DFT results

| formula | symmetry | system | theory | remark | ε(0) | observed |
|---|---|---|---|---|---|---|
| Zn3S2Te | Imm2, no. 44 | - | DFT (PBEsol) | doubtful | 10 | - |
| alpha-V2O5 | - | +1.5% biaxial strain parallel to (100) | r2SCAN meta-GGA | - | 16 | unstrained V2O5 (Pmmn): static permittivity 14 |
| Ag2CdSnBr6 | R3 | on the lattice of Na2CdSnBr6 | DFT (PBEsol) | - | 24 | - |
| RbNaSc2S4 | P-6m2, no. 187 | - | r2SCAN meta-GGA | - | 14 | - |